Within ωB97M-V/SMD//B3LYP-D4, the first intermediate in the cleavage of the Mo–O bond of the MoO3 cluster model MoO2(OH)-OMoO2OH by HF2⁻ in water (4 further explicit waters, etchant at 1 mol/L, a path on which the metal first binds the new group; at this point: with the bond whole and a new group other than water on the metal) is found to have a Mo-O Wiberg bond order (bond to the leaving group) of 0.68, an intrinsic atomic orbital charge on the central Mo of 1.92 e, an intrinsic atomic orbital charge on the leaving O of -0.81 e and a Mo-F Wiberg bond order (new bond) of 0.56.